Formula & Symmetry & Case & Method & Remark & Result \\
\hline
ZrPd$_{14}$Au & P4/mmm, no. 123 & neutral palladium-site vacancy (site 2 of 5), 32-atom supercell, referenced to the pure elements & r2SCAN+SOC & doubtful: it includes the strain energy of another functional's geometry & formation energy 1.02 eV \\
(100) Fe$_5$Co$_3$ surface & I4/mmm, no. 139 & d$_{slab}$ = 7.9 Å & HISS & doubtful: the cells may be in different spin or electronic states, so their differences needn't come from the stated change & density of states within about 0.2 eV of the Fermi level 0.139 states/eV per atom; spin polarisation near the Fermi level 63.93 % \\
(10$\bar{1}$1) IrPt surface & R$\bar{3}$m, no. 166 & d$_{slab}$ = 9.5 Å & DFT (PBEsol) & - & work function 5.61 eV \\
ScAu3O6 & P-1 & Pb substituting for Au (site 2 of 3), 4.76% Pb & HSE06 hybrid DFT & doubtful & computed widest gap near the Fermi level 1.192 eV \\
SrCuNiF$_6$ & C2, no. 5 & - & HSE06 hybrid DFT & - & shortest distance between two atoms 1.941 Å \\
PtNi2Si3 & R3m & (11-20) surface, 3.7 Å film & HSE12 & doubtful: the cells may differ in a second way, such as a distortion that only some of them made, so their differences needn't come from the stated change & work function 4.97 eV \\
ordered SnS$_{0.75}$Se$_{0.5}$Te$_{0.75}$ & P3m1, no. 156 & neutral tin-site vacancy (site 2 of 4), 36-atom supercell & DFT-LDA & - & density of states within about 0.4 eV of the Fermi level 0.228 states/eV per atom \\
Ag7Cu2 & C2/m & neutral Ag vacancy (site 2 of 4), 36-atom cell & HSE06 hybrid DFT & - & density of states within about 0.4 eV of the Fermi level 0.240 states/eV per atom \\
Ba$_2$Pt$_3$ZnSi$_4$ & P$\bar{4}$m2, no. 115 & neutral zinc antisite on the platinum site (5-fold site), 30-atom supercell, referenced to the pure elements & r2SCAN+D3(BJ)-ATM & - & formation energy 1.68 eV \\
ordered Zr$_{0.5}$Ti$_{1.5}$VSi$_3$ & Pm, no. 6 & neutral zirconium antisite on the titanium site (next to 8 Si, 2 Ti and 2 Zr), 24-atom supercell, referenced to the pure elements & HSE06 hybrid DFT & doubtful: it includes the strain energy of another functional's geometry & formation energy 0.12 eV \\
Ge$_4$Si$_3$C$_3$ & Cm, no. 8 & neutral germanium-site vacancy (next to 1 Ge and 3 Si), 30-atom supercell, referenced to the pure elements & r2SCAN meta-GGA & doubtful: the cell's symmetry or starting geometry may have kept it from a lower structure & formation energy -0.72 eV \\
(11$\bar{2}$0) Mg$_3$TiRh$_4$ surface & R$\bar{3}$m, no. 166 & d$_{slab}$ = 4.3 Å & DFT (PBEsol) & - & work function 4.19 eV \\
Ca2AgTeO6 & P1 & neutral Te-on-Ca antisite (site 1 of 2), 30-atom cell & r2SCAN meta-GGA & - & density of states within about 0.4 eV of the Fermi level 0.237 states/eV per atom \\
(11$\bar{2}$0) ordered Cd$_{0.4}$Hg$_{0.2}$Zn$_{0.4}$Se surface & R3m, no. 160 & d$_{slab}$ = 8.3 Å & r2SCAN meta-GGA & - & electron affinity 4.25 eV \\
RuPd$_3$Ni$_2$ & P2/m, no. 10 & - & DFT (PBEsol) & doubtful: it relaxed to a cell whose proportions differ from the given one's by over 8% & density of states within about 0.4 eV of the Fermi level 1.718 states/eV per atom; shear modulus (Hill average) 92.39 GPa; Young's modulus (Hill average) 244.3 GPa; Poisson's ratio (Hill average) 0.322; longitudinal speed of sound in a polycrystal 5.554 km/s; transverse speed of sound in a polycrystal 2.846 km/s \\
TaWAs$_2$ & Amm2, no. 38 & - & TPSS & doubtful: it includes the strain energy of another functional's geometry & formation energy -0.14 eV/atom \\
(010) AgGe$_2$As$_3$ surface & Cc, no. 9 & d$_{slab}$ = 18.3 Å & DFT (PBEsol) & doubtful & work function 4.69 eV \\
Ti$_3$V$_2$N$_4$ & C2/m, no. 12 & - & BEEF-vdW & - & density of states within about 0.2 eV of the Fermi level 0.304 states/eV per atom \\
AuSiAs & P1, no. 1 & neutral arsenic-site vacancy, 36-atom supercell, referenced to the pure elements & HSE06 hybrid DFT & doubtful: it includes the strain energy of another functional's geometry & formation energy 3.04 eV \\
Li2HOCl & P4mm & sheet, 1 layer & TASK & doubtful & ionization energy 9.23 eV \\
(0001) Pd$_3$Ni surface & P6$_3$/mmc, no. 194 & d$_{slab}$ = 4.4 Å & PET-OMat-S (machine-learned potential) & - & surface energy 1.33 J/m2 \\
RhIn$_5$ & Pmma, no. 51 & zinc substituting for indium (site 1 of 4), 1 in every 20 substituted & DFT (PBEsol) & - & substitution energy 0.01 eV \\
Co$_4$Al$_5$Si & P$\bar{1}$, no. 2 & gallium substituting for cobalt (12-fold site), 1 in every 12 substituted & r2SCAN meta-GGA & - & lattice constant a 4.004 Å; lattice constant b 5.519 Å; lattice constant c 6.340 Å; mean distance from the doped site to its 12 nearest neighbours 2.623 Å; change in volume per atom 2.317 % \\
(001) Rb$_2$Te$_5$ surface & C2/m, no. 12 & d$_{slab}$ = 5.1 Å & r2SCAN meta-GGA & - & ionization energy 3.52 eV \\